Calculations on MoLiPO (space group No. 51) ((100)-plane biaxial strain: -2.4%) with OFR2 yield an E_strain of 8.536 meV atom⁻¹ and an average in-plane normal stress (+ tensile, − compressive) of -4.779 GPa.